First-principles data

4H-SiC/SiO$_{2}$ heterostructure formed on the polar faces, Si atom (bonded to 4 C at 1.91 to 2.01 Å; 2.8 Å from the defect's centre; 1.1 Å into the 4H-SiC from the interface at the C face (000-1) of 4H-SiC) at an O vacancy (charge 0; 0.7 Å into the amorphous SiO2 from the interface at the C face (000-1) of 4H-SiC) in a stack | PBEsol ΔSCF on HSE06 geometries (remark: atoms' shifts narrowly missed their lab check; one small model of the interface; the frozen core made Si's shifts 12% too large in test molecules) | Si 2p core-level shift relative to the mean binding energy inside defect-free 4H-SiC: 0.67 eV | silicon 2p chemical shift excluding final-state screening, referred to the average photoemission line inside the defect-free SiC (4H polytype): 0.64 eV | final-state (FS) part of the silicon 2p photoemission line shift from the interior average of the 4H-SiC in the absence of the defect: 0.03 eV
SiO$_{2}$-on-silicon system with (111) substrate orientation, Si atom (bonded to 3 Si at 2.35 to 2.36 Å; 0.0 Å from the defect's centre; 0.7 Å into the Si from the interface) at a Si dangling bond (backed by three Si, a centre of the Pb family) (charge -1; 0.7 Å into the Si from the interface) in a stack | r2SCAN ΔSCF on HSE06 geometries (remark: atoms' shifts narrowly missed their lab check; one small model of the interface; the frozen core made Si's shifts 12% too large in test molecules) | Si 2p binding energy minus its mean over interior atoms of the silicon without the defect: -1.54 eV
SiO$_{2}$ on the polar planes of GaN, added Si atom (bonded to 3 N at 1.88 to 1.93 Å; 0.6 Å into the GaN from the interface at the Ga face (0001) of GaN) at a Ga dangling bond (backed by three N) with Si in place of the Ga (charge 0; 0.6 Å into the GaN from the interface at the Ga face (0001) of GaN) in a stack | PBEsol ΔSCF on HSE06 geometries (remark: atoms' shifts narrowly missed their lab check; one small model of the interface; the frozen core made Si's shifts 12% too large in test molecules; includes this model's interface dipole) | Si 2p binding energy shift relative to the average inside the defect-free amorphous SiO$_{2}$: -2.25 eV | Si 2p core-level shift in the initial-state approximation, relative to the average for atoms inside the amorphous SiO$_{2}$ in the absence of the defect: -0.61 eV | final-state contribution to the Si 2p core-level shift relative to the mean line inside defect-free amorphous SiO$_{2}$: -1.64 eV
Si4O5N2 on Si(001), Si atom (bonded to 3 O at 1.59 to 1.84 Å and 1 N at 1.67 Å; 2.8 Å from the defect's centre; 2.2 Å into the amorphous Si4O5N2 from the interface) at an O vacancy (charge +1; spin moment 1 μB; 4.7 Å into the amorphous Si4O5N2 from the interface) in a stack | HSE06 ΔSCF (remark: atoms' shifts narrowly missed their lab check; one small model of the interface; the mean of any spin-split line; atoms move off their sites; a bond of the stack has broken; the frozen core made Si's shifts 12% too large in test molecules) | Si 2p binding energy shift with respect to the same atom without the defect: 0.89 eV